Calculated properties

Crystal	Space group	Method	Volume of the MLFF-optimized structure without DFT optimization [Å³/atom]	Formation energy from a machine-learning potential on its own relaxed structure without DFT relaxation [eV atom⁻¹]	MLIP energy above competing phases (MLIP-relaxed structure, no DFT relaxation) [meV/atom]
NbGaSi	Cmcm	a learned potential, on a structure that the potential relaxed and DFT didn't	15.29	-0.475	23